Na6BiSbO8 (P2) / MACE-MPA-0 (machine-learned potential) / energy of formation -1.65 eV/atom
indium gallium aluminum nitride (In2GaAlN4) (P3m1) / r²SCAN+D3(BJ) (remark: doubtful: it includes the strain energy of another functional's geometry) / energy of formation -0.55 eV/atom
MnFe3Co4B4 (Amm2) / PBEsol / energy of formation -0.36 eV/atom
magnesium zinc fluoride (MgZnF4) (I4_1md) / vdW-DF-cx (remark: doubtful: it includes the strain energy of another functional's geometry) / energy of formation -2.99 eV/atom
Zn3SSeTe (Cm) / PET-MAD-S 1.6+D3(BJ) (machine-learned potential) / energy of formation -0.80 eV/atom
ZnSnAsP (Cc) / PET-OMat-S (machine-learned potential) / energy of formation -0.19 eV/atom
1T-PtSSe, 2D sheet, 1L / rev-vdW-DF2 (remark: doubtful: it includes the strain energy of another functional's geometry) / energy of formation -0.32 eV/atom
magnesium tin zinc oxide (MgSnZn4O6) (Cm) / PBE / energy of formation -1.52 eV/atom
Co2Al5 intermetallic (C2/m) / MACE-MPA-0 (machine-learned potential) / energy of formation -0.30 eV/atom; vs expt.: Co2Al5 (ε, P63/mmc): formation enthalpy = -294 kJ/mol
rocksalt TiN (Fm-3m) / vdW-DF (remark: doubtful: it includes the strain energy of another functional's geometry) / energy of formation -1.92 eV/atom; vs expt.: formation enthalpy = -338 kJ/mol (fcc)
cobalt nickel bromide (CoNiBr4) (C2/m) / AM05 (remark: doubtful: it includes the strain energy of another functional's geometry) / energy of formation -0.32 eV/atom
Si2CGe (P3m1) / PET-OMAD-S (machine-learned potential) / energy of formation 0.27 eV/atom
zincblende CdSe / PBE / energy of formation -0.63 eV/atom; vs expt.: CdSe (hexagonal, P63mc): formation enthalpy = -144.8 kJ/mol (298 K)
magnesium zinc iodide (Mg3ZnI8) (P-3m1) / LDA / energy of formation -1.53 eV/atom
Na4Se5S (Cm) / LDA / energy of formation -0.65 eV/atom
scandium aluminum nitride (Sc2AlN3) (C2/c) / PET-OMat-S (machine-learned potential) / energy of formation -1.64 eV/atom
Ti2PtPdSi2 (Pmn21) / r²SCAN+rVV10 (remark: doubtful: it includes the strain energy of another functional's geometry) / energy of formation -0.99 eV/atom
RuNi3 intermetallic (Pmmn) / PBE (remark: doubtful: it includes the strain energy of another functional's geometry) / energy of formation 0.12 eV/atom
Ti4TaNbRu6 intermetallic (Amm2) / MS2 (remark: doubtful: it includes the strain energy of another functional's geometry) / energy of formation -0.63 eV/atom
cobalt nickel aluminum silicide (CoNi4Al2Si3) (Amm2) / LDA (remark: doubtful: it includes the strain energy of another functional's geometry) / energy of formation -0.57 eV/atom
Pb6Zn2Se3Te5 (Amm2) / AM05 / energy of formation -0.34 eV/atom
2H-SiC (P6_3mc) / PBE (remark: doubtful: it includes the strain energy of another functional's geometry) / energy of formation -0.27 eV/atom; vs expt.: SiC (cubic, beta, F-43m): formation enthalpy = -0.338 eV/atom (298.15 K)
InGa5P3Sb3 (Pm) / PBE+SOC (remark: doubtful: it includes the strain energy of another functional's geometry) / energy of formation -0.20 eV/atom
MgSiO3 (C2/m) / PBEsol (remark: doubtful: it includes the strain energy of another functional's geometry) / energy of formation -2.86 eV/atom; vs expt.: MgSiO3 (enstatite, Pbca): formation enthalpy = -1548.9 kJ/mol (298 K)